At the HSE06+SOC level, the interface of ZnSe1−xTex (x = 0.25) with In0.5625Ga0.4375As0.375P0.625 grown on Ge(110) (remark: this method failed a lab check: barrier for electrons) shows a CBO (In0.5625Ga0.4375As0.375P0.625 − ZnSe0.75Te0.25) of -0.240 eV.
According to r²SCAN+rVV10 with HSE06 band edges, PdSe(110) (P42/mbc) grown on HgCdO2(11-1) (C2/m) has a VBO (PdSe − HgCdO2) of 0.49 eV and a CBO (PdSe − HgCdO2) of -0.45 eV.